When aqueous-phase [Mn(C₂H₈N₂)₂(H₂O)₂]2+ (octahedral, sextet, ligand bound by 4 amine N; ligand, in any protonation state: ethylenediamine) is calculated with ωB97M-V/SMD//B3LYP-D4 with no outer waters, the Mn partial atomic charge (IAO) is 1.41 e, the mean intrinsic atomic orbital charge per ethylenediamine ligand is 0.22 e, the mean IAO fragment charge per aquo ligand is 0.07 e, the IAO charge on the most positive H is 0.430 e and the electron spin population at the manganese centre is 4.80.